Computed values

We ran harmonic transition-state theory on rev-vdW-DF2 on the dissociation of adsorbed RhCl(CO)<sub>2</sub> into adsorbed Rh(CO)<sub>2</sub> and Cl on Al-precovered Rh(111) (11.9 Al atoms per nm²) (supercell area of 1.01 nm²) (remark: this method missed its lab check on clean surfaces' barriers; a bond is so stretched that an adsorbate may be little more than its pieces; an adsorbed state may be short-lived; it may split as it lands; the search may have missed a lower arrangement of the layer; may be too fast, as any rise to the separated fragments isn't counted) and found that its log10(k<sub>1</sub>/s⁻¹), forward step, T = 200 °C is 12.1, its log10(k<sub>1</sub>/s⁻¹), forward step, T = 300 °C is 12.1 and its log10(k<sub>1</sub>/s⁻¹), forward step, T = 400 °C is 12.2.
We ran harmonic transition-state theory on RPBE//rev-vdW-DF2 on the reaction Mo(CH2CHCHCH2)3* → Mo(CH2CHCHCH2)2(CH2CHCCH2)* + H* on Mo(110) precovered with 1.7 CH2CHCHCH2 per nm² (1.75 nm² cell) (remark: may be too fast, as any rise to the separated fragments isn't counted) and found that its log10(k<sub>1</sub>/s⁻¹), forward step, T = 200 °C is 6.5, its log10(k<sub>1</sub>/s⁻¹), forward step, T = 300 °C is 7.7 and its log10(k<sub>1</sub>/s⁻¹), forward step, T = 400 °C is 8.5.